[r²SCAN+rVV10//rev-vdW-DF2] HCOOH* dissociation into HCO* and OH* on Mo(321) with 2.7 preadsorbed CH2CHCH2 per nm², supercell area of 1.11 nm² (remark: the same calculation in rev-vdW-DF2 missed its lab check on clean surfaces' barriers): activation barrier from the adsorbed reactant = 0.29 eV, reverse activation barrier from the separately adsorbed products = 1.88 eV, energy of the transition state less that on the clean surface, both relative to the gas = 0.21 eV